DFT results

LC-ωPBE-D3(BJ)/SMD//B3LYP-D4 with no outer waters run on aqueous conversion of [Bi(C2H3N3)2(H2O)6]³⁺ (square antiprismatic, singlet, ligand bound by 2 ring N, protonated at ring N ×2) to [Bi(C2H3N3)2(H2O)7]³⁺ (capped square antiprismatic, singlet, ligand bound by 2 ring N, protonated at ring N ×2), balanced by liquid water; ligand, in any protonation state: 1,2,4-triazole (remark: not checked against measurements) finished: standard Gibbs energy change at 25 °C = 12.6 kJ/mol
ωB97M-V/SMD//B3LYP-D4 with no outer waters run on aqueous conversion of [Co(C3H3O4)(H2O)5]²⁺ (octahedral, singlet, ligand bound by 1 carboxyl O, protonated at carboxyl O) to [Co(C3H3O4)(H2O)4]²⁺ (octahedral, singlet, ligand bound by 2 carboxyl O, protonated at carboxyl O), balanced by liquid water; ligand, in any protonation state: malonate (remark: not checked against measurements) finished: standard Gibbs energy change at 25 °C = 1.0 kJ/mol